trigonal NiAuSnSb [P3m1], cadmium substituting for tin, 1 out of 9 by MS-B86bl (remark: doubtful: it includes the strain energy of another functional's geometry) -> energy of substitution 0.4 eV
In2CdGa5Se6S2 [Cm], far pair by rVV10 (remark: doubtful: the reference from which the result counts may be unsound) -> E_int of the pair (< 0 for attraction) 0.224 eV
orthorhombic Al₆S₂OSe₆ [Imm2] by MACE-MPA-0 (machine-learned potential) -> Hill shear modulus 21.90 GPa, Young's modulus (Voigt–Reuss–Hill average) 53.63 GPa, highest Γ-point phonon frequency of the simulation cell 926.8 cm⁻¹, energy of mixing ΔE_mix (reference states: Al₂SSe₂ and Al₂OSe₂, both in space group Imm2) -0.832 meV atom⁻¹, Poisson's ratio νH in the Hill approximation 0.225, longitudinal sound velocity vl (polycrystalline) 4.361 km/s
Y7ScSi8 [C2/m], far pair by GAM (remark: doubtful: it includes the strain energy of another functional's geometry) -> E_int of the pair (< 0 for attraction) -0.002 eV
monoclinic MgCd₂Se₃ [Cm], sulfur substituting for selenium (site 2 of 6), 1 out of 12 by r²SCAN+rVV10 -> calculated widest gap in the density of states around EF 1.560 eV, calculated energy gap between occupied and unoccupied states 1.560 eV
orthorhombic BTO (BaTiO₃) [C222₁], cesium substituting for barium (site 1 of 2), 1 out of 6 by AM05 -> net spin magnetic moment per cell 0.998 Bohr magnetons, maximum site-projected spin moment 0.548 Bohr magnetons
WAlO4 [Cmmm], (010) surface, 10.0 Å film by r2SCAN -> mean density of states in a window of roughly ±0.2 eV centred on EF 0.322 states/eV per atom
hexagonal CaLa₂Ag₆ [P6/mmm] by r2SCAN -> formation energy from the elements -0.3 eV atom⁻¹
tetragonal Sr₂Mn₂OSe₂F₂ [I4/mmm], phosphorus substituting for selenium, 1 out of 8 by HSE06 (remark: doubtful) -> net spin magnetic moment per cell 0.000 Bohr magnetons, maximum site-projected spin moment 4.431 Bohr magnetons
triclinic Sn₃Ge₆Si₁₄P [P1], middle dopant pair by HSE06 -> calculated widest gap in the density of states around EF 0.686 eV, calculated energy gap between occupied and unoccupied states 0.000 eV
tetragonal Mo₃Si₄ [I4/mmm], neutral silicon-on-molybdenum antisite defect (14-fold site), Si-rich environment, 35 atoms per supercell by PET-OMAD-S (machine-learned potential) -> E_form 0.7 eV
rhombohedral RbNaHg₂Br₆ (112̄0) surface [R3̄], slab thickness = 10.7 Å by r2SCAN -> IP 7.0 eV
tetragonal CaScPt₂Al [I4̄m2], neutral calcium-on-scandium antisite defect, supercell size: 45 atoms by PBEsol -> mean density of states in a window of roughly ±0.4 eV centred on EF 0.547 states/eV per atom
cubic CrRh₃ [Pm3̄m], molybdenum substituting for chromium, 1 out of 8 by PBEsol -> energy of substitution -0.4 eV
Fe6SiSnGe [P-6] by PBEsol -> formation energy from the elements -0.1 eV atom⁻¹
tetragonal vanadium nitride (VN) [I4₁md], (110) surface plane, slab thickness = 7.5 Å by PBEsol -> IP 3.2 eV